Computed values

With ωB97M-V//r2SCAN+rVV10, we obtain for the reaction La(NMe2)* + 2 F* → La vacancy + LaF2(NMe2)(g) at a top La atom (originally bonded to 9 F) on LaF₃(0001) facet (1.33 nm² surface cell) (remark: not checked against measurements) a desorption energy of the etch product of 6.28 eV.
Calculations on the reaction Mn(hfac)2* → Mn vacancy + Mn(hfac)2(g) at a top Mn atom (originally bonded to 5 Cl) on MnCl2(10-14) (1.58 nm² cell) with HSE06-D3(BJ)//r2SCAN+rVV10 (remark: not checked against measurements) yield a desorption energy of the etch product of 2.01 eV.
With r2SCAN+rVV10, we obtain for the reaction Ga(Me2amd)3* + 3 H* (on O) → Ga vacancy holding 3 H + Ga(Me2amd)3(g) (Me2amd = N,N'-dimethylacetamidinate) at a top Ga atom (originally bonded to 3 O) on unmodified β-Ga₂O₃(010) surface (1.37 nm² surface cell) (remark: not checked against measurements; a state may be metastable; crowded by its periodic images; the surface is metastable, as it has a lower form) a desorption energy of the etch product of 5.07 eV.
Calculations on the reaction InBr2* + F* → In vacancy + InFBr2(g) at a top In atom (originally bonded to 6 F) on InF₃(011̄2) facet (1.17 nm² surface cell) with rev-vdW-DF2//r2SCAN+rVV10 (remark: not checked against measurements; a state may be metastable) yield a desorption energy of the etch product of 3.30 eV.
With ωB97M-V//r2SCAN+rVV10, we obtain for the reaction Zr(THF)* + 4 F* → Zr vacancy + ZrF4(THF)(g) at a top Zr atom (originally bonded to 6 F) on β-ZrF₄(100) surface (1.54 nm² surface cell) (remark: not checked against measurements) a desorption energy of the etch product of 4.13 eV.
With r2SCAN+rVV10, we obtain for the reaction In(hfac)* + 2 F* → In vacancy + InF2(hfac)(g) at a top In atom (originally bonded to 3 O and 3 F) on surface-fluorinated bixbyite In₂O₃(111) (F coverage: 3.4 atoms/nm²) (1.78 nm² surface cell) (remark: not checked against measurements; a state may be metastable) a desorption energy of the etch product of 5.87 eV.
Calculations on the reaction Ga(HCOO)3* → Ga vacancy + Ga(HCOO)3(g) at a top Ga atom (originally bonded to 5 F) on fivefold site of GaF₃(011̄2) (2.01 nm² surface cell) with HSE06-D3(BJ)//r2SCAN+rVV10 (remark: not checked against measurements; a state may be metastable) yield a desorption energy of the etch product of 4.43 eV.
With ωB97M-V//r2SCAN+rVV10, we obtain for the reaction Hf(PMe3)2* + 4 F* → Hf vacancy + HfF4(PMe3)2(g) at a top Hf atom (originally bonded to already come out onto the surface, 6.3 Å from its site, and has 6 F) on fluorinated monoclinic HfO2(-111), with 18.3 F per nm² (in a rebuilt form of the surface, 1.31 nm² cell) (remark: not checked against measurements; a state may be metastable; the surface has many rebuilt forms, and lower ones may exist; the surface is metastable, as it has a lower form) a desorption energy of the etch product of 4.40 eV.